r²SCAN-D4//ωB97X-D3(BJ) gives the gas-phase dissociation CH2tBu → Me2C=CH2 + CH3 (parent molecule: neopentyl radical) (remark: not checked against measurements) a bond dissociation energy at 0 K of 0.84 eV.